Computed values

| crystal | space group | method | remark | net magnetization [Bohr magnetons per atom] |
|---|---|---|---|---|
| Ga<sub>15</sub>SbAs<sub>16</sub> | I-43m | DFT-r2SCAN | - | 0.00 |
| Co21Ga2B6 | Fm-3m | DFT-r2SCAN | - | 0.90 |
| NbVC | P3m1 | DFT-r2SCAN | - | 0.00 |
| ordered BaHf<sub>0.5</sub>Zr<sub>0.5</sub>O<sub>3</sub> | Fm-3m | DFT-HSE06 | - | 0.00 |
| YRhWO<sub>6</sub> | Pna2<sub>1</sub> | DFT-r2SCAN | - | 0.00 |
| Rh<sub>2</sub>TiGa | C2/m | DFT-r2SCAN | - | 0.00 |
| TlPaHf<sub>23</sub>Si<sub>7</sub>O<sub>64</sub> | P1 | DFT-r2SCAN | - | 0.00 |
| Ni3SbAs | Pnma | DFT-r2SCAN | - | 0.00 |
| Nd<sub>3</sub>NS<sub>3</sub> | Pnma | DFT-r2SCAN | 4f moments left out | 0.00 |
| Co<sub>2</sub>Ni<sub>5</sub>Ga<sub>4</sub>Sb<sub>4</sub> | R-3m | r2SCAN+rVV10 | - | 0.00 |
| Rb<sub>3</sub>Zn<sub>4</sub>InF<sub>12</sub> | Im-3m | r2SCAN+rVV10 | - | 0.00 |
| Li<sub>2</sub>CuSbSe<sub>4</sub> | I-42m | r2SCAN+rVV10 | - | 0.00 |
| BaPd2Hg2 | I4/mmm | DFT-r2SCAN | - | 0.00 |
| Zr<sub>2</sub>CI<sub>2</sub> | P-3m1 | r2SCAN+rVV10 | - | 0.00 |
| Sc<sub>4</sub>NiSi<sub>8</sub> | Pmm2 | DFT-r2SCAN | - | 0.00 |
| NbMoInB<sub>2</sub> | Pmmn | r2SCAN+rVV10 | - | 0.00 |
| Pt<sub>2</sub>Zr<sub>5</sub>N<sub>4</sub> | P-3m1 | DFT-r2SCAN | - | 0.00 |
| NaLi<sub>13</sub>Cu<sub>7</sub>Sn<sub>7</sub> | R3m | r2SCAN+rVV10 | - | 0.00 |
| Pd<sub>6</sub>AsS | P2<sub>1</sub>/m | DFT-HSE06 | - | 0.00 |
| Bi<sub>2</sub>Sn<sub>2</sub>S<sub>5</sub> | Pnma | DFT-r2SCAN | - | 0.00 |
| SrMgZn<sub>3</sub>Se<sub>5</sub> | P2<sub>1</sub>3 | r2SCAN+rVV10 | - | 0.00 |
| Mo<sub>3</sub>SiAs<sub>3</sub> | P6<sub>3</sub>/m | r2SCAN+rVV10 | - | 0.00 |
| Tm<sub>2</sub>Rh<sub>3</sub>Ge<sub>5</sub> | C2/c | DFT-r2SCAN | 4f moments left out | 0.00 |
| NaGa<sub>5</sub>O<sub>8</sub> | P4<sub>3</sub>32 | DFT-HSE06 | - | 0.00 |
| RbGaC<sub>9</sub>Te<sub>2</sub> | Fmmm | r2SCAN+rVV10 | - | 0.00 |
| Ba<sub>3</sub>MgGeAs<sub>4</sub> | C2 | HSEsol | - | 0.00 |
| La4Pd3O8 | I4/mmm | DFT-r2SCAN | - | 0.00 |
| K<sub>6</sub>HgPt(HSO<sub>3</sub>)<sub>2</sub>(SO<sub>3</sub>)<sub>2</sub>Cl<sub>4</sub> | P1 | DFT-r2SCAN | - | 0.00 |
| Cu7Al2O10 | C2/m | DFT-PBEsol | the magnetic order is undecided | 0.04 |
| ordered ZrGe<sub>0.125</sub>Si<sub>0.875</sub> | P2<sub>1</sub>/m | DFT-r2SCAN | - | 0.00 |
| strontium tungstate | I4<sub>1</sub>/amd | r2SCAN+rVV10 | - | 0.00 |
| Tl<sub>2</sub>Ba<sub>21</sub>F<sub>48</sub> | Immm | DFT-r2SCAN | - | 0.00 |